{"compound": "YOs₄Si₂", "space_group": "P4₂/mnm", "method": "r2SCAN", "shear modulus [GPa]": 109, "Young's modulus [GPa]": 287}
{"compound": "YHfZr₇Al₃", "space_group": "P2₁/m", "method": "r2SCAN", "shear modulus [GPa]": 47, "Young's modulus [GPa]": 120}
{"compound": "Mg₂Zn₂InNS₄", "space_group": "Pca2₁", "method": "r2SCAN", "shear modulus [GPa]": 30, "Young's modulus [GPa]": 80}
{"compound": "Zr₆CuSn₂", "space_group": "P6̄2m", "method": "r²SCAN+rVV10", "shear modulus [GPa]": 58, "Young's modulus [GPa]": 149}
{"compound": "NbW₉", "space_group": "P2/m", "method": "r2SCAN", "shear modulus [GPa]": 147, "Young's modulus [GPa]": 379}
{"compound": "KC₉", "space_group": "P6̄2m", "method": "r2SCAN", "shear modulus [GPa]": 72, "Young's modulus [GPa]": 174}